Formula & Space group & System & Theory & Substitutional energy [eV] \\
\hline
Li6S2Se & C2/m & P substituting for S, 1 in 8 & MACE-MPA-0 (machine-learned potential) & 2.83 \\
tetragonal ZrSc$_{2}$YSb$_{2}$ & I4mm & W-on-Zr substitution (WZr), 1 out of 5 & r²SCAN & 3.27 \\